Simulation summary

r2SCAN+U predicts that RbPu(CO3)2 (C2/c, No. 15) has an average volume per atom of 15 Å³/atom.